Simulation summary

We ran r2SCAN+SOC on the Cd_{Bi} defect in BiZr2As in P6_3/mmc (sublattice concentration 1/8) and found that its ΔE_sub is 1.8 eV.
When AgAu3La2Si4 in P-4m2 is calculated with HSEsol, the near-Fermi-level density of states (DOS, window half-width ≈ 0.4 eV) is 0.252 states/eV per atom.